Calculated properties

Calculations on B2 CsI with DFT-r2SCAN yield a magnetization M of 0.00 Bohr magnetons per atom. Calculations on monoclinic As2Te3 with G0W0 with spin-orbit coupling yield a calculated energy band gap of 0.61 eV. As measured, it has a band gap of 1.0 eV (monoclinic, 0 K).